formula  space group  system  method  remark  result
pair of neutral P and Ga atoms in vacuum  -  lowest-lying state found, central collision (b = 0), energy in the centre-of-mass frame  scalar-relativistic PBE0  not checked against measurements  r_min(E = 1 eV) 1.708 angstrom; r_min(E = 3 eV) 1.600 angstrom; r_min(E = 10 eV) 1.414 angstrom; r_min(E = 30 eV) 1.184 angstrom; r_min(E = 100 eV) 0.908 angstrom; r_min(E = 300 eV) 0.694 angstrom
reaction O2* → 2 O* on Ir(111) precovered with 1.2 (MeCp) per nm²  -  surface cell area 1.61 nm²  r²SCAN+rVV10//rev-vdW-DF2  the same calculation in rev-vdW-DF2 missed its lab check on clean surfaces' barriers; any barrier to entering the layer is left out  TS energy vs. gas-phase reactant -1.52 eV
Sc₂Ni  Fd-3m  r²SCAN geometry  HSE06 + Boltzmann transport with a constant relaxation time  the same calculation in r2SCAN missed its lab check on Hall coefficients for a constant mean free path  ordinary R_H (295 K, B → 0) 7.77 ×10⁻¹⁰ m³/C
pair of neutral In and Sn atoms in vacuum  -  minimum-energy electronic state among those found  scalar-relativistic r²SCAN  -  energy of the next electron configuration found above the lowest at 0.35 Å separation 0.17 eV; energy of the next electron configuration found above the lowest at 0.4 Å separation 0.40 eV; energy of the next electron configuration found above the lowest at 0.45 Å separation 0.22 eV; energy of the next electron configuration found above the lowest at 0.5 Å separation 0.82 eV; energy of the next electron configuration found above the lowest at 0.6 Å separation 0.75 eV; energy of the next electron configuration found above the lowest at 0.7 Å separation 0.29 eV